First-principles data

D022 NbAl3 in I4/mmm by BLYP -> volume 16.5 Å³/atom
Al2NiY in Cmcm by revTPSS -> volume 17.4 Å³/atom
rhombohedral Bi2Se3 in R-3m by r²SCAN -> cohesive energy 2.86 eV per atom [measured: cohesive energy = 2.62 eV per atom (heats of formation)]
BaSO4 in Pnma by HSE06+D3 -> elastic constant C33 116 GPa, elastic constant C44 7.0 GPa, elastic constant C66 25.8 GPa